DFT results

AlB3P4, sheet | PBEsol (remark: doubtful: the cell and its end members may not have kept one structure) | mixing enthalpy ΔH_mix with respect to BP and AlP in the same 2D structure 196.1 meV atom⁻¹